DFT results

| compound | system | functional | remark | result |
|---|---|---|---|---|
| H–Si(100)(2×1) with one Si–H bond per dimer atom | band of the bend of CH bonded to two C and Hf (the 5th highest in wavenumber of 6 such; 6 modes per cell) at the reacting site after the step Si-H* + Hf(MeCp)2Me(OMe) → Si-Hf(MeCp)2(OMe)* + CH4, lateral cell size 1.2 nm² | rev-vdW-DF2 | not checked against measurements; the product may have lower forms | surface-normal component of the infrared intensity per cell 3.4 km/mol |
| zinc(II) oxide | copper–vacancy defect pair (Cu_Zn–Vac_Zn), total magnetic moment 2 μB for q = -1 and 1 μB for q = -2, metastable configuration at q = -1 | HISS | from an extrapolated curve; such barriers missed their lab check, and real ones can be far lower | Eb,p (classical, CC diagram, q = -2 before capture) 0.20 eV |